Calculated properties

PBEsol+U predicts that Ba1 O6 Sn1 Ti1 Zr1 (F$\bar{4}$3m) has a volume per atom of 13 Å³ per atom.

DFT (PBE) gives Chevrel-phase LiMo6Se8 (R-3) (-1.5% biaxial strain in the (0001) plane) an electronic density of states near the Fermi level (within about 0.4 eV) of 0.526 states/eV per atom.

r2SCAN meta-GGA predicts that N7 Nb4 Ta3 (C2/m) (at a pressure of 1.5 GPa) has an electronic density of states near the Fermi level (within about 0.4 eV) of 0.368 states/eV per atom.

DFT (PBE) gives tetragonal zirconia (-1.2% equibiaxial strain in (001)) a theoretical band-gap energy of 4.1 eV. In experiments on unstrained ZrO2 (tetragonal, P42/nmc), the band gap is 5.8 eV.